Computed values

Within r2SCAN, Br substituting for Se in CdInGaSe2Te2 [C2] (1 in 10) is found to have a unit cell dimension a of 8.694 angstrom, a lattice parameter b of 11.47 angstrom, a lattice parameter c of 6.246 angstrom, a ⟨dNN⟩ (dopant site, 3-fold coordination) of 2.788 angstrom and a relative change in mean atomic volume of 1.872 %.
Within HSE12s, tetragonal Ba-Zn compound Ba4Zn [I4/m] is found to have an average DOS within approximately ±0.4 eV of the Fermi level of 1.160 states/eV per atom.
tetragonal Pd-Cu-In compound Pd3CuIn2(110) [P4/mmm] (9.2 Å thick film) was studied in HSE06, where its calculated energy gap equals 0.0 eV.
Within r2SCAN, orthorhombic Ta-Ru-Rh compound Ta2Ru5Rh [Amm2] is found to have an E_form of -0.3 eV/atom.
Within LDA, rhombohedral Pt-Pd-In compound Pt2PdIn4(10-11) [R-3m] (10.8 Å thick film) is found to have a workfunction of 4.2 eV.
Within PBEsol, tetragonal uranium cobalt phosphide UCoP2 [P4/nmm] is found to have an average DOS within approximately ±0.2 eV of the Fermi level of 1.632 states/eV per atom, a degree of spin polarisation around EF of 46.41 % and a highest spin magnetic moment among all atomic sites of 1.152 μB.
triclinic Ge3Si8Sn5 [P1] was studied in r2SCAN, where its unit cell dimension a equals 4.126 angstrom, its lattice parameter b equals 9.224 angstrom and its lattice parameter c equals 10.88 angstrom.
A La substitutional on Ca in monoclinic strontium calcium oxide SrCaO4 [C2] (1-in-9 replacement) was studied in r²SCAN+D4, where its calculated widest gap in the density of states around EF equals 1.870 eV and its calculated energy gap between occupied and unoccupied states equals 1.870 eV.
A neutral Ca vacancy in CaB2H8 [P42/m] (44-atom cell, from the pure elements) was studied in PBEsol, where its formation enthalpy equals 8.6 eV.
The (10-10) surface of GaAl2N3 [P31m] (9.4 Å film) was studied in r2SCAN, where its surface energy σ equals 2.3 J m⁻².
Within SG4, orthorhombic tungsten titanium molybdenum selenide WTiMo2Se8 [Imm2] is found to have an average DOS within approximately ±0.4 eV of the Fermi level of 0.345 states/eV per atom.
Within MVS, cubic Ca-La-In-Ga compound CaLaInGa(110) [F-43m] (10.7 Å thick film) (remark: doubtful) is found to have an average DOS within approximately ±0.2 eV of the Fermi level of 0.572 states/eV per atom.
Within MACE-MPA-0 (machine-learned potential), a B substitutional on C in cubic titanium gold carbide Ti3AuC [Pm-3m] (1-in-8 replacement) is found to have a ΔE_sub of 1.4 eV.
tetragonal cerium titanium germanide CeTiGe(100) [P4/nmm] (10.0 Å thick film) was studied in PBEsol, where its workfunction equals 3.4 eV.
Fe substituting for W in WRh3 [P63/mmc] (1 in 6) was studied in r2SCAN, where its unit cell dimension a equals 5.450 angstrom, its lattice parameter c equals 4.343 angstrom, its ⟨dNN⟩ (dopant site, 12-fold coordination) equals 2.712 angstrom and its relative change in mean atomic volume equals -0.530 %.
A Pt substitutional on Rh in cubic Nb-Fe-Rh compound Nb6FeRh [Pm-3] (1-in-4 replacement) was studied in r2SCAN, where its unit cell dimension a equals 5.107 angstrom, its ⟨dNN⟩ (dopant site, 12-fold coordination) equals 2.873 angstrom and its relative change in mean atomic volume equals 0.241 %.
A neutral missing W atom in monoclinic tungsten molybdenum carbide WMo5C3 [Cm] (36-atom cell, chemical potentials of the pure elements) was studied in PBEsol, where its formation enthalpy equals 2.6 eV.
Within HSE06, the (110) surface of HC2N3 [Cmc21] (11.6 Å film) is found to have a calculated minimum direct energy gap of 4.795 eV.
Within r2SCAN, monoclinic Mg-Ag-Sn compound MgAg8Sn2(110) [C2/m] (3.9 Å thick film) is found to have a mean nearest-neighbour distance of 2.759 angstrom, a film thickness t from the outermost nuclear positions of 3.374 angstrom and a minimum nearest-neighbour distance of 2.738 angstrom.
Within HSE06, Ca substituting for Ba (8-fold site) in Ba2TiO4 [P21/c] (1 in 8) is found to have a calculated widest gap in the density of states around EF of 5.576 eV and a calculated energy gap between occupied and unoccupied states of 5.576 eV.
Within r²SCAN+SOC, a neutral missing In atom in trigonal La-In-Al compound LaInAl [P31m] (27-atom cell, chemical potentials of the pure elements) (remark: doubtful: it includes the strain energy of another functional's geometry) is found to have a formation enthalpy of 1.9 eV.
Within r2SCAN, orthorhombic thallium cadmium antimonide TlCdSb(010) [Pnma] (7.4 Å thick film) is found to have a mean nearest-neighbour distance of 2.988 angstrom, a film thickness t from the outermost nuclear positions of 5.282 angstrom and a minimum nearest-neighbour distance of 2.823 angstrom.
I substituting for Se in Cd4SSe2Te [I-42m] (1 in 8) was studied in PBEsol, where its calculated widest gap in the density of states around EF equals 0.557 eV and its calculated energy gap between occupied and unoccupied states equals 0.000 eV.
Within r2SCAN, a neutral missing O atom (site 4 of 4) in kaliochalcite (Cu2H3KO10S2) (36-atom cell, chemical potentials of the pure elements) is found to have a formation enthalpy of 3.0 eV.